Formula  Symmetry  Functional  Remark  Result
SrMnIrP2  I-4m2  r²SCAN  doubtful: it includes the strain energy of another functional's geometry  heat of formation -0.8 eV/atom
Fe3As  P6_3/mmc  HSE06  -  theoretical bandgap 0.0 eV